Task: estimate the PBEsol result for the (010) Rb₂ZrCl₄Br₂ surface [#12] (3.6 Å film).
Answer: VBM depth below vacuum 6.8 eV

Task: estimate the HSE06 result for the (100) surface of Mg2Cd3Se2Te3 [I-4m2] (4.5 Å film).
Answer: VBM depth below vacuum 6.2 eV

Q: What does MS1 give for the (100) Mg₃Hg₂Se₅ surface [#119] (4.3 Å film)?
A: The VBM depth below vacuum is 5.5 eV.

Task: estimate the HISS result for a two-dimensional (2D) nanosheet of ZrS₂Br₂ [#12] (1 layer).
Answer: VBM depth below vacuum 7.2 eV

Q: What does r2SCAN give for a (110) surface slab of Rb₂TeO₂F₄ (about 10 Å thick ({10-10} on the underlying hexagonal axes), with Cs for the outermost Rb)?
A: The VBM depth below vacuum is 5.5 eV.

Task: estimate the TASK result for the (112̄0) Cd₂HgSSe₂ surface [#156] (8.5 Å film).
Answer: VBM depth below vacuum 5.9 eV

Task: estimate the r2SCAN result for the (100) K₂HOBr surface [#11] (12.6 Å film).
Answer: VBM depth below vacuum 4.7 eV

Task: estimate the PBEsol result for the Sr_Ca defect in a sheet of CaHI (25% Sr).
Answer: VBM depth below vacuum 6.5 eV

Task: estimate the rVV10 result for a sheet of WMoS2Se2 [P2/m] (3 layers) (remark: doubtful).
Answer: VBM depth below vacuum 5.5 eV

Task: estimate the LDA result for the (001) surface of CsHg2GaSe4 [I222] (13.7 Å film).
Answer: VBM depth below vacuum 5.4 eV

Q: What does rev-vdW-DF2 give for the (100) surface of BeCd2SeTe2 [I-4m2] (10.6 Å film)?
A: The VBM depth below vacuum is 5.3 eV.

Task: estimate the r²SCAN+rVV10 result for the (110) GeSi₂ surface [#141] (9.6 Å film, hydrogen-capped).
Answer: VBM depth below vacuum 5.1 eV

Task: estimate the LDA result for a sheet of NbTeSeI2 [C2/m] (2 layers).
Answer: VBM depth below vacuum 4.9 eV

Task: estimate the PBEsol result for the (010) IrAsTe surface [#29] (18.5 Å film).
Answer: VBM depth below vacuum 5.0 eV

Q: What does LDA give for the (010) InGa₃N₂As₂ surface [#8] (9.0 Å film)?
A: The VBM depth below vacuum is 4.7 eV.

Task: estimate the LDA result for a sheet of SiTe [Cmc21] (2 layers).
Answer: VBM depth below vacuum 4.7 eV